Simulation summary

Compound & Space group & System & Functional & Remark & Result \\
\hline
CoNiSi & Pnma & (001) surface, ending in Ni over Si & DFT (r2SCAN) & - & surface energy 2.23 J/m2 \\
Sc-Co-Al compound Sc$_{6}$CoAl$_{2}$ & P-62m & (11-20)-oriented surface, Sc-terminated, with 2 Sc beneath & DFT (r2SCAN) & - & work function 3.38 eV \\
BaS$_{6}$ (barium sulfide) & Pbca & - & r2SCAN+rVV10 & - & energy above hull 92 meV/atom; cohesive energy 3.62 eV/atom; density 3.12 g/cm³ \\
BeP2 & P41212 & (101) surface, ending in BeP over P, from the bulk band edges & DFT (r2SCAN) & - & electron affinity 4.27 eV \\
Y$_{2}$Ge$_{5}$ (yttrium germanide) & Pmmn & neutral Ge vacancy (V$_{Ge}$), 2b position, fractional coordinates (0.25, 0.75, 0.0), germanium-rich conditions & DFT (r2SCAN) & - & formation energy 0.97 eV \\
ErRh2Si2(101) surface & I4/mmm & top layer half a plane of Er, then Rh & DFT (r2SCAN) & - & outer atoms move out from slab middle (Er) -0.30 Å \\
CaPd$_{2}$As$_{2}$ (calcium palladium arsenide) & I4/mmm & (001)-oriented surface, As-terminated, with 2 Pd beneath & DFT (r2SCAN) & - & work function 4.81 eV \\
B2 CoFe & - & Mo at infinite dilution & DFT (r2SCAN) & it replaces Fe & heat of solution at saturation 1.15 eV; change of volume 4.1 Å³ per solute atom; solute moment 0.3 μB \\
Cr-Pt compound Cr$_{3}$Pt & Pm-3n & (110)-oriented surface, terminated by half a plane of Cr, with Cr and Pt beneath & DFT (r2SCAN) & - & surface energy 2.14 J/m2 \\
lanthanum calcium oxyborate & Cm & interstitial H atom (H$_{i}$) & hybrid DFT (HSE06) & - & transition level above valence band (+1/-1) 3.60 eV; transition level below conduction band (+1/-1) 2.46 eV \\
Ba-Ni-Zn compound Ba$_{2}$NiZn & R3m & - & r2SCAN+rVV10 & - & nearest neighbours (Ni–Zn) 2.52 Å; nearest neighbours (Ba–Ni) 3.29 Å; nearest neighbours (Ba–Zn) 3.29 Å \\
monoclinic HfO2 & P21/c & Ti on Hf's site next to interstitial N & hybrid DFT (HSE06) & a lower state of Ti_Hf–N_i(-4) may be missing; Ti_Hf–N_i can rearrange into a lower defect; N_i(-3) can rearrange into a lower defect; the host may rearrange around N_i(-3); N_i can rearrange into a lower defect & binding energy (positive if they attract) (Ti_Hf(-1) + N_i(-3) → Ti_Hf–N_i(-4)) -0.24 eV \\
BiRbSiS$_{4}$ & P2$_{1}$/c & (010)-oriented surface, terminated by half a plane of S, with half a plane of S and S beneath, from the bulk band edges & hybrid DFT (HSE06) & - & electron affinity 3.78 eV \\
Zn$_{3}$Mo$_{2}$O$_{9}$ (zinc molybdenum oxide) & P2$_{1}$/m & interstitial H atom (H$_{i}$), in the growth regime where the defect forms most readily & r2SCAN with HSE06 band edges & - & formation energy with Fermi level in mid gap 0.58 eV \\
InZr$_{3}$N$_{2}$ (indium zirconium nitride) & P6$_{3}$/mmc & (10-11)-oriented surface, terminated by Zr (out of InZrN), with N, In (out of InZrN), Zr, Zr, ZrN (out of InZrN) and N beneath & DFT (r2SCAN) & - & work function 3.16 eV \\
CNAS (NbAl$_{3}$Ca$_{3}$Si$_{2}$O$_{14}$) & - & Ca vacancy migration, ion charge: 2, path: the easiest & HSE06 on a learned potential's paths & - & migration barrier 1.74 eV \\